Calculated properties

hybrid DFT (HSE06) gives a complex of an oxygen-site vacancy and a sulfur-for-oxygen substitution (V_O–S_O) in wurtzite zinc(II) oxide (#186) (charge +1, spin 1/2, about Cs symmetry, nucleus: Zn with 3 O at 1.93 to 1.94 Å, 3.07 Å from the atom with the most spin, mean of 2 alike) (remark: this charge is never the stable one; the isotropic part lacks core polarization) an isotropic hyperfine coupling constant of ⁶⁷Zn of 78.7 MHz and a ⁶⁷Zn anisotropic hyperfine constant b (A∥ = a + 2b) of 6.48 MHz. RPBE gives diffusion of the interstitial H along the coincidence interface of C54 TiSi2(001) with Ta-terminated WC-type TaN(0001) (7:19 commensurate surface cells, twist angle 4.2°, in-plane strains of -1.2% and -1.8% in TaN, axes chosen so that a < b < c) (remark: the same calculation in r2SCAN missed its lab check; an idealized interface; not relaxed in its magnetic state) a defect segregation energy with respect to bulk TiSi2 (negative = bound) of -0.64 eV. DFT (r2SCAN) predicts that a complex of interstitial fluorine and a zinc-for-gallium substitution (F_i–Zn_Ga) in wurtzite gallium(III) nitride (#186) (charge 0, atom: N with 1 F at 1.53 Å and 3 Ga at 1.94 to 2.00 Å, 1.5 Å from the defect) has a ground-state q_Bader(N) of -0.83 e and a defect-induced change in the Bader charge on nitrogen of 0.78 e. HSE06-D3(BJ)//r²SCAN+rVV10 gives the reaction Li* + F* + Hdmae(g) → Li(dmae)* + HF(g) (dmae = 2-dimethylaminoethoxide) at a top Li atom (originally bonded to 5 F) on LiF(100) (1.18 nm² cell) (remark: not checked against measurements) a ΔE of ligand uptake of 0.43 eV. HSE06 on r²SCAN geometries predicts that an In atom (neighbours O at 2.04, 2.05, 2.06 and 2.07 Å; nearest metal Zn at 3.10 Å; 4.34 Å from the defect) at an O vacancy with one H 2.7 Å away (charge 0; as H on metal; the missing O was bonded to 1 In and 3 Zn; the metals nearest to the vacant site are Zn at 1.9 Å, Zn at 2.0 Å, In at 2.2 Å, Zn at 2.2 Å and Zn at 3.1 Å) in amorphous In-Ga-Zn oxide (In:Ga:Zn = 5:1:6) (remark: a learned potential made the glass; it may ionize in a larger cell; this form is never the stable one in HSE06) has a s-like net spin within the atom's PAW radius of 0.009 electrons, an α minus β p-electron population in the atom's PAW sphere of 0.003 electrons and a nd↑ − nd↓ in the atom's PAW sphere of 0.000 electrons. hybrid DFT (HSE06) gives F on O's site next to Zr on Si's site in alpha-quartz SiO2 (P3221) (charge 0, spin 1/2, about C1 symmetry, nucleus: Si with 4 O at 1.61 to 1.62 Å, 4.83 Å from the atom with the most spin) (remark: this charge is never the stable one; the isotropic part lacks core polarization) an eigenvalue of A(²⁹Si) closest to zero of -35.8 MHz, a median-magnitude eigenvalue of A(²⁹Si) of -35.8 MHz and a ²⁹Si HF tensor principal value Aii (largest in magnitude) of -41.6 MHz. r²SCAN on HSE06 geometries predicts that a complex of a sulfur-for-nitrogen substitution and a sulfur-for-nitrogen substitution (S_N–S_N) in wurtzite aluminum nitride (charge -1, spin 1/2, about Cs symmetry, nucleus: Al with 4 N at 1.89 to 1.91 Å, 2.64 Å from the atom with the most spin, mean of 2 alike) has a ²⁷Al CQ of 1.38 MHz and a ∫(ρ↑ − ρ↓) dV over the atom's Voronoi cell of 0.109 electrons. HISS + one-dimensional multiphonon theory with HSE06 coupling gives a complex of interstitial nitrogen and a titanium-for-hafnium substitution (N_i–Ti_Hf) in monoclinic hafnium dioxide (#14) (total magnetic moment 1 μB for q = 0 and 0 μB for q = -1) (remark: one charge is never the lowest (negative U); the host also self-traps holes; other routes probably dominate; depends on where the coupling is taken; such values missed their lab check badly, and real capture can be far faster) a hole capture cross-section σp at 300 K via direct multiphonon emission, defect charge q = -1 before capture of 1.2e-21 cm². DFT-PBEsol gives the band of the C-H stretch of CH3 bonded to N (mixed with the antisymmetric C-H stretch of CH3 bonded to N; the higher in wavenumber of 2 such; 2 modes per cell) at the reacting site after the step SiMe3(NMe2) → SiMe3* + NMe2* on pristine Al(111) slab (1.1 nm² per periodic cell) (remark: such values missed their lab check in r2SCAN+rVV10; the product may have lower forms) an intensity-weighted average harmonic wavenumber of 2887 cm-1. TASK on r²SCAN+rVV10 geometries predicts that N-substituted 2H-MoS2 (P63/mmc, 1.56% of S replaced, N_N = 5.8×10²⁰ cm⁻³) (bulk layered compound, periodic impurities in the neutral charge state, lattice vectors from r2SCAN+rVV10 before doping, SOC off) (remark: not checked against measurements) has a band-unfolding weight on the Fermi surface of 50 %, a fraction of the band's weight on nitrogen at the Fermi surface of 10 % and a replaced-atom character of the undoped band at the Fermi surface of 0.5 %. r²SCAN+rVV10//rev-vdW-DF2 gives the reaction CH3OH* → CH3* + OH* on Mo(110) precovered with 8.0 O per nm² (1.12 nm² cell) (remark: the same calculation in rev-vdW-DF2 missed its lab check on clean surfaces' barriers; any barrier to entering the layer is left out) an apparent activation barrier, referenced to the gas-phase reactant of 0.08 eV. DFT (r2SCAN) gives GaP (gallium(III) phosphide) (#186) (B4 structure, tensile axis ∥ [0001], uniaxial stress state) (remark: this method missed its lab check) an ideal tensile strength (first maximum of the true stress) of 16.4 GPa and a ratio of theoretical strength to Young's modulus (σth/E) of 0.088.